Computed values

r2SCAN+rVV10 predicts that the reaction O-H* + HfCpCl3 → O-HfCl3* + CpH (HfCpCl3 = trichloro(cyclopentadienyl)hafnium) at a full inhibitor layer of acetic acid (bound by AcOH + OH* → C2H3O2* + H2O; 3.4 per nm²) on a-SiO2 slab with 4.1 surface OH per nm² (slab cell with a surface area of 1.45 nm²) (remark: not checked against measurements; one patch of a glass that a learned potential made; the slab has a lower form) has an energy of the transition state with respect to the separated reactants of 1.46 eV, an E_a from the adsorbed state of 2.38 eV, an inhibitor-induced shift in transition-state energy (inhibited minus uninhibited surface, each at its best site) of 1.48 eV, a ΔE_r for forming the adsorbed products from the non-interacting reactants of -0.61 eV and a ΔE_r for non-interacting reactants going to non-interacting products of 0.08 eV.